DFT results

r2SCAN+rVV10 predicts that Y5BTe2 in Pbam has an average Bader charge of Y of 1.23 e, an average Bader charge of B of -2.55 e and an average Bader charge of Te of -1.79 e.
r2SCAN+U predicts that Rb4PuO5 in I4 has an average Bader charge of Rb of 0.84 e, an average Bader charge of Pu of 2.53 e and an average Bader charge of O of -1.17 e.
r²SCAN predicts that La2Ni2Ga in P4/mbm has an average Bader charge of La of 1.24 e, an average Bader charge of Ni of -0.88 e and an average Bader charge of Ga of -0.73 e.
r²SCAN gives CaLaPt4In2 in P-6m2 an average Bader charge of Ca of 1.41 e, an average Bader charge of La of 1.63 e, an average Bader charge of Pt of -1.08 e and an average Bader charge of In of 0.65 e.
r²SCAN gives SrNiGa4 in Cmcm an average Bader charge of Sr of 1.28 e, an average Bader charge of Ni of -0.68 e and an average Bader charge of Ga of -0.15 e.
r²SCAN gives Ca3Zn2Ge3 in Cmcm an average Bader charge of Ca of 1.36 e, an average Bader charge of Zn of -0.14 e and an average Bader charge of Ge of -1.26 e.
r²SCAN gives NiPt3 in Pmmm an average Bader charge of Ni of 0.49 e and an average Bader charge of Pt of -0.16 e.
r²SCAN gives PuAl2 in Fd-3m an average Bader charge of Pu of 0.79 e and an average Bader charge of Al of -0.39 e.
r²SCAN predicts that VNiSi in Pnma has an average Bader charge of V of 1.07 e, an average Bader charge of Ni of -0.72 e and an average Bader charge of Si of -0.35 e.
r2SCAN+rVV10 gives C17H6F4I2N2O in P-1 an average Bader charge of C of 0.31 e, an average Bader charge of H of 0.09 e, an average Bader charge of O of -1.18 e, an average Bader charge of N of -1.29 e, an average Bader charge of I of 0.29 e and an average Bader charge of F of -0.68 e.
r²SCAN gives Mo6PtGe in Pm-3 an average Bader charge of Mo of 0.34 e, an average Bader charge of Pt of -1.43 e and an average Bader charge of Ge of -0.63 e.
r2SCAN+U predicts that MnHPO3 in P21/c has an average Bader charge of Mn of 1.61 e, an average Bader charge of H of -0.59 e, an average Bader charge of P of 3.67 e and an average Bader charge of O of -1.56 e.
r2SCAN+rVV10 predicts that Y6CTe3Se2 in C2/m has an average Bader charge of Y of 1.68 e, an average Bader charge of C of -2.54 e, an average Bader charge of Te of -1.42 e and an average Bader charge of Se of -1.63 e.
r2SCAN+rVV10 predicts that Al2Te5 in I4/m has an average Bader charge of Al of 1.96 e and an average Bader charge of Te of -0.79 e.
r²SCAN gives Ta5Mn4P4 in I4/m an average Bader charge of Ta of 1.05 e, an average Bader charge of Mn of 0.27 e and an average Bader charge of P of -1.58 e.
r2SCAN+rVV10 gives Cs2NaTlSb2 in Ibam an average Bader charge of Cs of 0.69 e, an average Bader charge of Na of 0.80 e, an average Bader charge of Tl of 0.07 e and an average Bader charge of Sb of -1.13 e.